Rb2InBiI6 in R-3
functional: r2SCAN
remark: without LO-TO splitting
highest optical phonon frequency at Γ: 110 1/cm